Calculated properties

crystal & space group & theory & result \\
\hline
intermetallic CoNi2 & Cmcm & r²SCAN & theoretical band gap 0.00 eV \\
intermetallic TmCu4Ag & F-43m & r²SCAN & bulk modulus K 124 GPa \\